{"formula": "the reaction SiHOC(CH3)(CHC(CH3)(O))* → SiOC(CH3)(CHC(CH3)(O))* + H* on Co/Si-terminated CoSi2(110)", "xc": "optB88-vdW//rev-vdW-DF2", "remark": "the same calculation in rev-vdW-DF2 missed its lab check", "activation barrier from the adsorbed reactant [eV]": 0.50}
{"formula": "dissociation of adsorbed Al(CH3)Cl into adsorbed AlCl and CH3 on the Al-terminated (110) surface of D0₂₃ ZrAl3", "xc": "r2SCAN+rVV10//rev-vdW-DF2", "remark": "the same calculation in rev-vdW-DF2 missed its lab check; the top lies below the separated reactants or products", "activation barrier from the adsorbed reactant [eV]": 0.40}
{"formula": "CH3OH(a) → CH2OH(a) + H(a) on the Mo(110) surface with a preadsorbed chlorine density of 8.9 atoms/nm²", "case": "periodic surface cell of 1.12 square nanometres", "xc": "optB88-vdW//rev-vdW-DF2", "remark": "the same calculation in rev-vdW-DF2 missed its lab check on clean surfaces' barriers; the layer rearranges into a higher form than its reference, and a lower one may exist", "activation barrier from the adsorbed reactant [eV]": 1.65, "reverse activation barrier from the separately adsorbed products [eV]": 0.53, "energy of the transition state relative to the gas-phase reactant [eV]": 1.40}
{"formula": "the reaction Ru(CO)4* → Ru(CO)3* + CO* on Al-terminated RuAl(100) precovered with 1.9 CH3CH(CH2)CH3 per nm²", "case": "1.07 nm² cell", "xc": "RPBE//rev-vdW-DF2", "remark": "an adsorbed state may be short-lived; it may split as it lands", "activation barrier from the adsorbed reactant [eV]": 0.05}
{"formula": "Cu(acac)2* -> Cu(acac)* + acac* on θ-CuAl2(001) (Al-terminated), C2H5 precoverage 2.7 per nm²", "case": "1.83 nm² cell, acac: acetylacetonate", "xc": "RPBE//rev-vdW-DF2", "remark": "the surface itself rearranges; it may split as it lands; the saddle has no imaginary mode on a rigid slab; an earlier saddle may be higher", "activation barrier from the adsorbed reactant [eV]": 0.24}
{"formula": "dissociation of adsorbed HCOOH into adsorbed HCOO and H on CO-precovered Ir(211) (9.1 CO per nm²)", "case": "periodic surface cell of 1.09 square nanometres", "xc": "RPBE//rev-vdW-DF2", "remark": "the reactant is unbound in this method, so this means little", "activation barrier from the adsorbed reactant [eV]": 0.73}
{"formula": "reaction Si2Cl6* → 2 SiCl3* on Ni/Si-terminated NiSi(111) precovered with 5.2 Cl per nm²", "case": "periodic surface cell of 1.16 square nanometres", "xc": "rev-vdW-DF2", "remark": "this method missed its lab check on clean surfaces' barriers; the search may have missed a lower arrangement of the layer; only an estimate, as no saddle converged", "activation barrier from the adsorbed reactant [eV]": 2.61, "energy of the transition state relative to the gas-phase reactant [eV]": 2.15}
{"formula": "reaction Sc(Me-amd)Cp2* → Sc(Me-amd)(Cp)* + (Cp)* on Al/Sc-terminated Al3Sc(111) precovered with 15.3 Al per nm²", "case": "2.03 nm² cell, Me-amd: N,N'-dimethylacetamidinate", "xc": "RPBE//rev-vdW-DF2", "remark": "the surface itself rearranges; the layer rearranges into a higher form than its reference, and a lower one may exist; the path may rise further; only an estimate, as no saddle converged; the reactant is unbound in this method, so this means little", "activation barrier from the adsorbed reactant [eV]": 1.50}
{"formula": "SiHCl3* dissociation to SiCl3* and H* on the Co/Si-terminated CoSi(100) surface at a preadsorbed CH2CHCH2 coverage of 3.4 nm⁻²", "case": "periodic surface cell of 1.17 square nanometres", "xc": "optB88-vdW//rev-vdW-DF2", "remark": "the same calculation in rev-vdW-DF2 missed its lab check on clean surfaces' barriers; the layer rearranges into a higher form than its reference, and a lower one may exist", "activation barrier from the adsorbed reactant [eV]": 0.13, "energy of the transition state relative to the gas-phase reactant [eV]": -0.74}
{"formula": "H2O* → OH* + H* on Ru(10-15) with 1.2 nm⁻² of preadsorbed 1,3-cyclohexadiene", "case": "1.69 nm² cell, chd: 1,3-cyclohexadiene", "xc": "RPBE//rev-vdW-DF2", "activation barrier from the adsorbed reactant [eV]": 0.71, "reverse activation barrier from the separately adsorbed products [eV]": 1.48}
{"formula": "reaction Rh(MeCp)(chd)* → Rh(cyclo[C(CH2)CHCHCHCH])(chd)* + H* on Rh(111) precovered with 7.6 O per nm²", "case": "1.57 nm² cell, chd: 1,3-cyclohexadiene", "xc": "RPBE//rev-vdW-DF2", "remark": "includes a transfer of charge that depends on the cell, and is probably overstated; the layer has a lower arrangement that the search missed; the barrier may be too high, as the path starts above the reactants' lowest state; the layer rearranges into a higher form than its reference, and a lower one may exist; the search may have missed a lower arrangement of the layer", "activation barrier from the adsorbed reactant [eV]": 1.97}
{"formula": "dissociation of adsorbed cyclo[CH2CH2CH2CH2CH2CH] into adsorbed cyclo[CH2CH2CH2CH2CHCH] and adsorbed H on the Mo/Si-terminated tetragonal MoSi2(110) slab", "xc": "rev-vdW-DF2", "remark": "this method missed its lab check; the barrier may be too low, as DFT didn't follow the whole path", "activation barrier from the adsorbed reactant [eV]": 0.70}
{"formula": "adsorbed SiI2N(CH3)2 splitting into adsorbed N(CH3)2 and SiI2 on the C54-TiSi2(131) slab (Si/Ti-terminated, axes a < b < c)", "xc": "optB88-vdW//rev-vdW-DF2", "remark": "the same calculation in rev-vdW-DF2 missed its lab check; an adsorbate has partly split; further bonds break past the saddle", "activation barrier from the adsorbed reactant [eV]": 0.65}
{"formula": "H atom transfer from adsorbed CH3CH(CH3)NCCH3 to the Al-terminated NiAl(100) surface, leaving CH3C(CH3)NCCH3*", "xc": "rev-vdW-DF2", "remark": "this method missed its lab check", "activation barrier from the adsorbed reactant [eV]": 0.88}
{"formula": "reaction H2* → 2 H* on Al-terminated γ-TiAl(110) precovered with 8.8 H per nm²", "case": "periodic surface cell of 1.37 square nanometres", "xc": "r2SCAN+rVV10//rev-vdW-DF2", "remark": "the same calculation in rev-vdW-DF2 missed its lab check on clean surfaces' barriers; the slab's lower magnetic state isn't used", "activation barrier from the adsorbed reactant [eV]": 0.75, "reverse activation barrier from the separately adsorbed products [eV]": 1.15, "energy of the transition state relative to the gas-phase reactant [eV]": 0.79, "energy of the transition state less that on the clean surface, both relative to the gas [eV]": -0.04}
{"formula": "isomerization of adsorbed cyclo[C(CH3)N(CH3)SiHN(CH3)] to adsorbed SiHN(C(CH3)(NCH3))(CH3) on the (111) facet of Ni", "xc": "RPBE//rev-vdW-DF2", "remark": "a lower path, on which other bonds change too, may exist", "activation barrier from the adsorbed reactant [eV]": 0.30}
{"formula": "reaction Rh(acac)3* → Rh(acac)2* + acac* on Al/Rh-terminated RhAl(110)", "case": "acac: acetylacetonate", "xc": "r2SCAN+rVV10//rev-vdW-DF2", "remark": "the same calculation in rev-vdW-DF2 missed its lab check; the barrier may be far too high, as the path may not begin at the reactant's lowest pose; DFT didn't follow the whole path", "activation barrier from the adsorbed reactant [eV]": 1.18}
{"formula": "SiCl4* → SiCl3* + Cl* on I-precovered, Si-terminated TaSi2(10-12) (6.5 I/nm²)", "case": "periodic surface cell of 1.53 square nanometres", "xc": "r2SCAN+rVV10//rev-vdW-DF2", "remark": "the same calculation in rev-vdW-DF2 missed its lab check on clean surfaces' barriers; the surface itself rearranges; an adsorbed state may be short-lived; the barrier may be too high, as the path starts above the reactants' lowest state; the layer rearranges into a higher form than its reference, and a lower one may exist; the search may have missed a lower arrangement of the layer; DFT didn't follow the whole path", "activation barrier from the adsorbed reactant [eV]": 3.28}
{"formula": "SiH3N(CH3)2* → N(CH3)2* + SiH3* step on Si-terminated tetragonal-phase WSi2(112) at a CO pre-coverage of 9.6 nm⁻²", "case": "periodic surface cell of 1.24 square nanometres", "xc": "optB88-vdW//rev-vdW-DF2", "remark": "the same calculation in rev-vdW-DF2 missed its lab check on clean surfaces' barriers; the surface itself rearranges; the layer rearranges into a lower form than its reference; an adsorbed state may be short-lived; the layer has a lower arrangement that the search missed; counts from the reactant's rearranged layer; the top may be too high, as its layer is in a higher form than the reactant's; the search may have missed a lower arrangement of the layer; may include a further rebuilding of the surface; the layer is metastable", "activation barrier from the adsorbed reactant [eV]": 1.15}
{"formula": "MoNBr3* → MoBr3* + N* on the Mo/N-terminated β-Mo2N(001) surface", "xc": "rev-vdW-DF2", "remark": "this method missed its lab check; the barrier may be far too high, as the path may not begin at the reactant's lowest pose; a reactant or product has no intact minimum; further bonds break past the saddle", "activation barrier from the adsorbed reactant [eV]": 1.26}
{"formula": "H atom transfer from adsorbed CHCC to the Si-terminated Mo5Si3(110) surface, leaving CCC*", "xc": "RPBE//rev-vdW-DF2", "activation barrier from the adsorbed reactant [eV]": 1.10}
{"formula": "the reaction Ni(CH2CHCH2)2* → Ni(CH2CHCH2)(CH2CCH2)* + H* on Ni-terminated δ-Ni2Si(100) (axes b < a < c) precovered with 4.8 I per nm²", "case": "1.05 nm² cell", "xc": "RPBE//rev-vdW-DF2", "remark": "close to its periodic image, so may depend on the cell's size; the barrier may be too high, as the path starts above the reactants' lowest state; the layer rearranges into a higher form than its reference, and a lower one may exist; the reactant is unbound in this method, so this means little", "activation barrier from the adsorbed reactant [eV]": 1.98}
{"formula": "reaction HfH(cyclo[CCHCHCHCH])Cp(NH)* → Hf(cyclo[CCHCHCHCH])Cp(NH)* + H* on Hf/N-terminated HfN(100)", "xc": "r2SCAN+rVV10//rev-vdW-DF2", "remark": "the same calculation in rev-vdW-DF2 missed its lab check", "activation barrier from the adsorbed reactant [eV]": 0.72}
{"formula": "the reaction CH3O* → HCHO* + H* on N-terminated ε-TaN(10-11)", "xc": "RPBE//rev-vdW-DF2", "activation barrier from the adsorbed reactant [eV]": 1.14}